Calculated properties

compound  symmetry  theory  result
La2CrIr3As4  P-4m2  DFT-r2SCAN  shortest Ir–As bond length 2.45 Å; shortest Cr–As bond length 2.58 Å; shortest La–As bond length 3.26 Å
C16H16N2O  P2_1  r2SCAN+rVV10  shortest H–N bond length 1.01 Å; shortest C–H bond length 1.08 Å; shortest C–O bond length 1.23 Å; shortest C–N bond length 1.28 Å; smallest carbon–carbon separation d_min 1.38 Å
La5Pt3Cu2Al15  I4mm  DFT-r2SCAN  shortest Cu–Al bond length 2.43 Å; shortest Pt–Al bond length 2.47 Å; shortest La–Al bond length 3.20 Å
C6H3Cl2OTl  C2  r2SCAN+rVV10  shortest H–C bond length 1.08 Å; shortest C–O bond length 1.32 Å; smallest carbon–carbon separation d_min 1.39 Å; shortest C–Cl bond length 1.73 Å; shortest Tl–O bond length 2.54 Å
Ba6Sb2PBr3  C2/m  r2SCAN+rVV10  shortest Ba–P bond length 3.20 Å; shortest Ba–Sb bond length 3.39 Å; shortest Ba–Br bond length 3.47 Å
SrAgGe  P-6m2  DFT-r2SCAN  shortest Ag–Ge bond length 2.68 Å; shortest Sr–Ge bond length 3.34 Å
Rb6O2Se  C2/m  r2SCAN+rVV10  shortest Rb–O bond length 2.64 Å; shortest Rb–Se bond length 3.39 Å
CsCu2AtCl2  P2_1/m  r2SCAN+rVV10  shortest Cu–Cl bond length 2.36 Å; shortest Cu–At bond length 2.74 Å; shortest Cs–Cl bond length 3.41 Å
Rb3Y3HfSe8  R-3m  r2SCAN+rVV10  shortest Hf–Se bond length 2.71 Å; shortest Y–Se bond length 2.85 Å; shortest Rb–Se bond length 3.39 Å
Ag7AuF12  Immm  DFT-r2SCAN  shortest Au–F bond length 1.96 Å; shortest Ag–F bond length 2.08 Å
RbPbCuCl6  C2  r2SCAN+rVV10  shortest Cu–Cl bond length 2.27 Å; shortest Pb–Cl bond length 2.62 Å; shortest Rb–Cl bond length 3.21 Å
CuIrAsO6  C2/c  r2SCAN+U  shortest As–O bond length 1.84 Å; shortest Ir–O bond length 1.90 Å; shortest Cu–O bond length 2.01 Å
Sc5NbCo6  Immm  DFT-r2SCAN  shortest Nb–Co bond length 2.61 Å; shortest Sc–Co bond length 2.68 Å
Sr4Pd2Bi5  P2/m  r2SCAN+rVV10  shortest Pd–Bi bond length 2.71 Å; smallest bismuth–bismuth separation d_min 3.15 Å; shortest Sr–Pd bond length 3.38 Å
Mg3NiAg2In3  P-62m  DFT-r2SCAN  shortest Ni–In bond length 2.65 Å; shortest Ag–In bond length 2.88 Å; shortest Mg–Ag bond length 2.93 Å
ordered Cs0.5K0.5CoBr4  P-1  r2SCAN+U+rVV10  shortest Co–Br bond length 2.31 Å; shortest K–Br bond length 3.25 Å; shortest Cs–Br bond length 3.69 Å
Ti2Co2In  Immm  DFT-r2SCAN  smallest cobalt–cobalt separation d_min 2.17 Å; shortest Ti–Co bond length 2.47 Å; shortest Co–In bond length 2.62 Å
Mo5GeB2  I4/mcm  DFT-r2SCAN  smallest boron–boron separation d_min 2.13 Å; shortest Mo–B bond length 2.32 Å; shortest Mo–Ge bond length 2.60 Å
ZnBe2F6  C2/c  DFT-r2SCAN  shortest Be–F bond length 1.52 Å; shortest Zn–F bond length 1.94 Å
LaY4  R-3m  DFT-r2SCAN  smallest yttrium–yttrium separation d_min 3.61 Å; smallest lanthanum–lanthanum separation d_min 3.65 Å
CuCrTiS4  Cm  DFT-r2SCAN  shortest Ti–S bond length 2.37 Å; shortest Cr–S bond length 2.40 Å; shortest Cu–S bond length 2.41 Å
MgZr6Bi2  P-62m  DFT-r2SCAN  shortest Mg–Zr bond length 2.77 Å; shortest Zr–Bi bond length 3.01 Å
Mo5Pt3  Cmmm  DFT-r2SCAN  smallest platinum–platinum separation d_min 2.74 Å; smallest molybdenum–molybdenum separation d_min 2.76 Å; shortest Mo–Pt bond length 2.78 Å
SmNi2Si2  I4/mmm  DFT-r2SCAN  shortest Ni–Si bond length 2.30 Å; shortest Sm–Si bond length 3.09 Å
ScSnTe3  P2_1/m  r2SCAN+rVV10  shortest Sc–Te bond length 2.88 Å; shortest Sn–Te bond length 2.89 Å
TaNb4In  C2/m  DFT-r2SCAN  smallest niobium–niobium separation d_min 2.78 Å; shortest Ta–Nb bond length 2.85 Å; shortest Nb–In bond length 2.94 Å
Cu3MgMn4O12  Im-3  r2SCAN+U  shortest Mn–O bond length 1.89 Å; shortest Cu–O bond length 1.93 Å; shortest Mg–O bond length 2.49 Å
Mg5Al  P1  DFT-r2SCAN  shortest Mg–Al bond length 3.02 Å; smallest magnesium–magnesium separation d_min 3.02 Å
TlPb2LaS4  P2/m  r2SCAN+rVV10  shortest La–S bond length 2.88 Å; shortest Pb–S bond length 2.92 Å; shortest Tl–S bond length 3.05 Å
CrNi6Ir  I4/mmm  DFT-r2SCAN  smallest nickel–nickel separation d_min 2.46 Å; shortest Cr–Ir bond length 2.53 Å
ordered LaMg0.5Zn0.5  P4/mmm  DFT-r2SCAN  shortest La–Mg bond length 3.34 Å; shortest La–Zn bond length 3.34 Å
Rb2U2TiSe6  C2/m  r2SCAN+rVV10  shortest Ti–Se bond length 2.70 Å; shortest U–Se bond length 2.86 Å; shortest Rb–Se bond length 3.40 Å